Simulation summary

At the r2SCAN level, m-LaNbO4 shows a bulk over shear modulus of 2.63, a longitudinal sound speed of 5.15 km/s, a transverse sound speed of 2.58 km/s, a mean sound speed of 2.90 km/s, a Debye temperature of 358 K and a minimum lattice thermal conductivity of 0.99 W/(m K).
At the r2SCAN level, tetragonal Nb2GaSb3 in P-4m2 (remark: metallic, and in good metals electrons carry most of the heat) shows a bulk over shear modulus of 1.45, a longitudinal sound speed of 5.28 km/s, a transverse sound speed of 3.16 km/s, a mean sound speed of 3.50 km/s, a Debye temperature of 381 K and a minimum lattice thermal conductivity of 0.86 W/(m K).
At the r2SCAN level, monoclinic NaAgV2O4F4 in P2/c shows a bulk over shear modulus of 2.57, a longitudinal sound speed of 4.70 km/s, a transverse sound speed of 2.38 km/s, a mean sound speed of 2.67 km/s, a Debye temperature of 344 K and a minimum lattice thermal conductivity of 0.99 W/(m K).
According to r2SCAN, tetragonal MgNiIr4Ga2 in P4/mmm (remark: metallic, and in good metals electrons carry most of the heat) has a bulk over shear modulus of 2.03, a longitudinal sound speed of 5.05 km/s, a transverse sound speed of 2.75 km/s, a mean sound speed of 3.07 km/s, a Debye temperature of 383 K and a minimum lattice thermal conductivity of 1.0 W/(m K).
According to r2SCAN, tetragonal CaSc4Al5 in P4/mmm (remark: metallic, and in good metals electrons carry most of the heat) has a bulk over shear modulus of 1.67, a longitudinal sound speed of 6.54 km/s, a transverse sound speed of 3.77 km/s, a mean sound speed of 4.19 km/s, a Debye temperature of 457 K and a minimum lattice thermal conductivity of 1.1 W/(m K).
According to r2SCAN, cubic Bi12GeO20 in I23 has a bulk over shear modulus of 1.88, a longitudinal sound speed of 3.42 km/s, a transverse sound speed of 1.91 km/s, a mean sound speed of 2.12 km/s, a Debye temperature of 251 K and a minimum lattice thermal conductivity of 0.63 W/(m K). Measurements on it find a longitudinal speed of sound of 3.237 km/s (cubic, single crystal, 295 K, Hill average of single-crystal constants, adiabatic, resonance).
According to r2SCAN, rhombohedral BaPdPtAl in R3m (remark: metallic, and in good metals electrons carry most of the heat) has a bulk over shear modulus of 2.51, a longitudinal sound speed of 3.48 km/s, a transverse sound speed of 1.77 km/s, a mean sound speed of 1.99 km/s, a Debye temperature of 206 K and a minimum lattice thermal conductivity of 0.48 W/(m K).
At the r2SCAN level, Ca4N2S in Cmcm shows a bulk over shear modulus of 1.73, a longitudinal sound speed of 6.77 km/s, a transverse sound speed of 3.87 km/s, a mean sound speed of 4.30 km/s, a Debye temperature of 480 K and a minimum lattice thermal conductivity of 1.1 W/(m K).
At the r2SCAN level, orthorhombic MgAg6In in Amm2 (remark: metallic, and in good metals electrons carry most of the heat) shows a bulk over shear modulus of 4.18, a longitudinal sound speed of 3.63 km/s, a transverse sound speed of 1.54 km/s, a mean sound speed of 1.75 km/s, a Debye temperature of 199 K and a minimum lattice thermal conductivity of 0.55 W/(m K).
According to r2SCAN, tetragonal YNi3Si3 in I4/mmm (remark: metallic, and in good metals electrons carry most of the heat) has a bulk over shear modulus of 2.03, a longitudinal sound speed of 6.65 km/s, a transverse sound speed of 3.62 km/s, a mean sound speed of 4.04 km/s, a Debye temperature of 504 K and a minimum lattice thermal conductivity of 1.4 W/(m K).
According to r²SCAN+rVV10, triclinic C5H16NO5P in P-1 has a bulk over shear modulus of 2.60, a longitudinal sound speed of 4.06 km/s, a transverse sound speed of 2.05 km/s, a mean sound speed of 2.30 km/s, a Debye temperature of 344 K and a minimum lattice thermal conductivity of 1.1 W/(m K).
At the r2SCAN level, trigonal Rh2MoO6 in P-31m shows a bulk over shear modulus of 2.27, a longitudinal sound speed of 7.72 km/s, a transverse sound speed of 4.07 km/s, a mean sound speed of 4.55 km/s, a Debye temperature of 621 K and a minimum lattice thermal conductivity of 1.9 W/(m K).